an O vacancy with added 2 F near the interface of SiO2 on the polar faces of 4H-SiC (2.6 Å deep in amorphous SiO2 measured from interface 1, SiO2 on the (0001) Si face of 4H-SiC) was studied in HISS (remark: one site in one model; shallow levels aren't counted), where its stable charge across the gap of 4H-SiC equals 0.00 e.